When Al3CoRh2 [P4/mmm] is calculated with PBEsol, the lattice constant a is 2.933 Å, the lattice constant c is 8.741 Å, the density is 7.635 g/cm³, the mean distance to the nearest neighbour is 2.518 Å and the shortest distance between two atoms is 2.477 Å.
We ran WC on Ba substituting for Sr (8-fold site) in Sr6Zn5Al [Cmmm] (16.7% Ba) and found that its density of states within about 0.4 eV of the Fermi level is 0.686 states/eV per atom.
We ran optB88-vdW on a PbBaCl4(101) slab [P4/mmm] (d_slab = 8.2 Å) and found that its electron affinity is 3.5 eV.
When a Hf2S(11-20) slab [P63/mmc] (d_slab = 5.0 Å) is calculated with PBEsol, the density of states within about 0.2 eV of the Fermi level is 1.122 states/eV per atom.
We ran r2SCAN on a cobalt substitutional on platinum (Co_Pt) in Al3CuNi3Pt [P4mm] (1 out of 4) and found that its substitution energy is 1.4 eV.
We ran PBEsol on InMg7 [P-6m2] and found that its density of states within about 0.4 eV of the Fermi level is 0.415 states/eV per atom.
When Zr6IrSb2 [P-62m] is calculated with PBEsol, the bulk modulus is 130 GPa.
When Y4PtZn2Al [R-3m] is calculated with PBEsol, the density of states within about 0.2 eV of the Fermi level is 0.525 states/eV per atom, the shear modulus (Hill average) is 37.76 GPa, the Young's modulus (Hill average) is 97.65 GPa, the elastic constant C11 is 131.1 GPa, the elastic constant C12 is 58.36 GPa and the elastic constant C13 is 44.04 GPa.
When a tantalum substitutional on scandium (Ta_Sc) (3-fold site) in Sc4P3Te [P63/mmc] (3.12% Ta-doped) is calculated with TASK, the density of states within about 0.4 eV of the Fermi level is 0.289 states/eV per atom.
When a neutral Mn-on-Y antisite in BaYMnS4 [P21/m] (28-atom cell, from the pure elements) is calculated with PBEsol, the formation energy is 5.2 eV.
When a neutral N vacancy in HfZrN2O [I4mm] (25-atom cell) is calculated with r2SCAN, the calculated widest gap near the Fermi level is 1.201 eV and the calculated gap between filled and empty levels is 0.000 eV.
When a neutral Ta vacancy in TaNO [I41md] (30-atom cell) is calculated with HSE12s, the calculated widest gap near the Fermi level is 2.140 eV, the calculated gap between filled and empty levels is 2.140 eV, the net spin moment of the cell is 3 μB and the largest spin moment on one atom is 1.548 μB. As measured, undoped TaNO (phase not stated) has a band gap of 2.4 eV (approximate).
We ran HSE06 on a zirconium substitutional on titanium (Zr_Ti) (3-fold site) in Ti3C2Si [P63/mmc] (1 out of 24) and found that its density of states within about 0.4 eV of the Fermi level is 0.256 states/eV per atom.
When InZnRhIr [P-43m] is calculated with r2SCAN, the density is 13.16 g/cm³, the mean distance to the nearest neighbour is 2.642 Å, the lattice constant a is 6.213 Å and the mean distance from In to its 8 nearest neighbours is 2.740 Å.
When the (101) surface of Sr2Sb2Te [I4/mmm] (4.2 Å film) is calculated with HISS, the calculated smallest direct gap is 1.123 eV.
When ordered Cd0.8Hg0.2Te0.4Se0.6 [Cm] is calculated with Stillinger-Weber (force field), the volume is 30 Å³ per atom.